DFT results

Crystal; Space group; System; Functional; Result
Rh2AgSe4; #141; I_Se, 1 out of 16; r2SCAN meta-GGA; density of states within about 0.4 eV of the Fermi level 0.459 states/eV per atom
Au4Ga3Sn3; #156; neutral Au_Sn (site 1 of 3), 40-atom supercell; DFT (PBEsol); density of states within about 0.4 eV of the Fermi level 0.366 states/eV per atom
ScIrO4; #14; -; optB86b-vdW; density of states within about 0.4 eV of the Fermi level 0.588 states/eV per atom
RhAg2In; #123; neutral In_Rh, 32-atom supercell; mBEEF; density of states within about 0.4 eV of the Fermi level 0.362 states/eV per atom
Sb3AsTe3; #12; neutral V_Sb (site 2 of 3), 42-atom supercell; r2SCAN meta-GGA; density of states within about 0.4 eV of the Fermi level 0.296 states/eV per atom
In6GaSn2; #12; neutral Ga_In (next to 9 In and 2 Sn), 27-atom supercell; DFT (PBEsol); density of states within about 0.4 eV of the Fermi level 0.462 states/eV per atom
BaCa4Mg; #123; Sn_Mg, 1 out of 4; DFT (PBEsol); density of states within about 0.4 eV of the Fermi level 1.164 states/eV per atom
Hf2Zn3Al3; #47; Ga_Zn (next to 4 Al, 4 Hf and 4 Zn), 1 out of 12; HSE06 hybrid DFT; density of states within about 0.4 eV of the Fermi level 0.236 states/eV per atom
TaW3Mo8; #71; -; DFT (PBEsol); "density of states within about 0.4 eV of the Fermi level 0.541 states/eV per atom; shear modulus (Hill average) 130.0 GPa; Young's modulus (Hill average) 338.6 GPa; Poisson's ratio (Hill average) 0.302; longitudinal speed of sound in a polycrystal 5.866 km/s; transverse speed of sound in a polycrystal 3.124 km/s"
CV2; Pbcn; -; TASK; density of states within about 0.4 eV of the Fermi level 0.538 states/eV per atom
γ-GdH3; -; neutral V_H (12-fold site), 24-atom supercell; SOGGA; "density of states within about 0.4 eV of the Fermi level 0.144 states/eV per atom; net spin moment of the cell 42.81 μB; largest spin moment on one atom 6.879 μB"
ordered Ta0.5Nb0.5W7; #65; neutral V_W (site 3 of 6), 32-atom supercell; r²SCAN+SOC; density of states within about 0.4 eV of the Fermi level 0.440 states/eV per atom
Hf3Ti3C2N4; P3m1; W substituting for Hf (site 3 of 3), 1 in 12; r²SCAN+SOC; density of states within about 0.4 eV of the Fermi level 0.314 states/eV per atom
Ta2MoVS8; #25; -; r²SCAN+D3(BJ); "density of states within about 0.4 eV of the Fermi level 0.316 states/eV per atom; spin polarisation near the Fermi level -11.02 %; largest spin moment on one atom 1.304 μB"
In3Au3PdSn2; P3m1; -; HSE12s; density of states within about 0.4 eV of the Fermi level 0.297 states/eV per atom
BeCu2SiSe4; #38; -; optPBE-vdW; density of states within about 0.4 eV of the Fermi level 0.242 states/eV per atom
HfZrC; #156; neutral V_C, 27-atom supercell; DFT (PBEsol); density of states within about 0.4 eV of the Fermi level 0.819 states/eV per atom
SrLaAuIn; #216; -; HSE06 hybrid DFT; density of states within about 0.4 eV of the Fermi level 0.554 states/eV per atom
Mg3Hf3Zr; #176; -; HSE06 hybrid DFT; density of states within about 0.4 eV of the Fermi level 0.640 states/eV per atom
UAu2Sn; #166; As_Sn, 1 out of 8; DFT-LDA; "density of states within about 0.4 eV of the Fermi level 1.893 states/eV per atom; net spin moment of the cell 0.000 μB; largest spin moment on one atom 1.929 μB"
IrO2; P42/mnm; Co substituting for Ir, 25% Co; HSEsol; density of states within about 0.4 eV of the Fermi level 0.309 states/eV per atom
Zr2Ti4MoN7; #12; -; DFT (PBEsol); "density of states within about 0.4 eV of the Fermi level 0.435 states/eV per atom; shear modulus (Hill average) 164.1 GPa; Young's modulus (Hill average) 413.4 GPa; Poisson's ratio (Hill average) 0.260; longitudinal speed of sound in a polycrystal 8.724 km/s; transverse speed of sound in a polycrystal 4.970 km/s"
Sn2GeTe4; P-1; neutral Ge vacancy, 35-atom cell; DFT (PBEsol); density of states within about 0.4 eV of the Fermi level 0.417 states/eV per atom
Pt5Ag4; #139; -; BEEF-vdW; density of states within about 0.4 eV of the Fermi level 0.734 states/eV per atom
Y5Co2Cu; #69; neutral B_i, 32-atom supercell; HSE03; density of states within about 0.4 eV of the Fermi level 0.784 states/eV per atom
Ta3Pd2; #139; -; r2SCAN meta-GGA; density of states within about 0.4 eV of the Fermi level 0.694 states/eV per atom
Pd2P; #225; Cu_Pd, 1 out of 16; HSE06 hybrid DFT; density of states within about 0.4 eV of the Fermi level 0.478 states/eV per atom
Ti4C3Ge MAX phase; -; In_Ge, 16.7% In-doped; HSE06 hybrid DFT; density of states within about 0.4 eV of the Fermi level 0.225 states/eV per atom
Ti2VCN2; #139; neutral N_C, 30-atom supercell; DFT (PBEsol); density of states within about 0.4 eV of the Fermi level 0.440 states/eV per atom
Nb2NiSi2; #71; -; HSEsol; density of states within about 0.4 eV of the Fermi level 0.232 states/eV per atom
Ag6Zn6Sn; #12; neutral Sn_Zn (site 2 of 2), 26-atom supercell; HISS; density of states within about 0.4 eV of the Fermi level 0.198 states/eV per atom
Ti3PdAl2; #65; -; HSE06 hybrid DFT; density of states within about 0.4 eV of the Fermi level 0.699 states/eV per atom